Calculated properties

1. clean ruthenium (0001) surface, reaction Hf(NMe2)4 → Hf(NMe2)3* + NMe2* (Hf(NMe2)4 = tetrakis(dimethylamido)hafnium) at a full inhibitor layer of diethyl disulfide (bound by Et2S2 → 2 C2H5S*; 2.5 per nm²), less one molecule per cell,, 1.57 nm² of surface per supercell: r²SCAN+rVV10 interatomic distance between the reacting hafnium and nitrogen atoms at the transition state 2.71 angstrom, interatomic distance between the reacting hafnium and ruthenium atoms at the transition state 3.16 angstrom, interatomic distance between the reacting nitrogen and ruthenium atoms at the transition state 2.49 angstrom
2. clean NiAl(110), reaction Hf(NMe2)4 → Hf(NMe2)3* + NMe2* (Hf(NMe2)4 = tetrakis(dimethylamido)hafnium) at a full inhibitor layer of butanethiol (bound by BuSH → C4H9S* + ½ H2; 6.5 per nm²), 0.92 nm² of surface per supercell: r²SCAN+rVV10 (remark: a surface atom is drawn up, over an unknown barrier; an inhibitor lifts off the surface, over an unknown barrier; an unconfirmed saddle; includes a rearrangement of the surface) interatomic distance between the reacting hafnium and nitrogen atoms at the transition state 2.82 angstrom, interatomic distance between the reacting nitrogen and nickel atoms at the transition state 1.80 angstrom
3. clean copper (100) surface, reaction Hf(NMe2)4 → Hf(NMe2)3* + NMe2* (Hf(NMe2)4 = tetrakis(dimethylamido)hafnium) at a full inhibitor layer of aniline (bound by aniline → C6H6N* + ½ H2; 3.9 per nm²), less one molecule per cell,, 1.01 nm² of surface per supercell: r²SCAN+rVV10 interatomic distance between the reacting hafnium and nitrogen atoms at the transition state 3.20 angstrom, interatomic distance between the reacting hafnium and copper atoms at the transition state 3.54 angstrom, interatomic distance between the reacting nitrogen and copper atoms at the transition state 2.33 angstrom
4. bare W(110), reaction Hf(NMe2)4 → Hf(NMe2)3* + NMe2* (Hf(NMe2)4 = tetrakis(dimethylamido)hafnium) at a full inhibitor layer of diethyl disulfide (bound by Et2S2 → 2 C2H5S*; 2.7 per nm²), 1.48 nm² cell: r²SCAN+rVV10 (remark: the inhibitors move aside, over an unknown barrier) interatomic distance between the reacting hafnium and nitrogen atoms at the transition state 2.87 angstrom, interatomic distance between the reacting nitrogen and tungsten atoms at the transition state 2.15 angstrom